Simulation summary

r²SCAN run on cassiterite (tin dioxide), Be incorporated on the Sn sublattice (Be_Sn), charge state -2, Be relaxed off-center finished: on-site IFC of Be (softest axis) = 4.4 eV/Å², Be self-force constant in the principal direction of intermediate stiffness = 13.8 eV/Å², on-site force constant of Be along the stiffest direction = 13.9 eV/Å²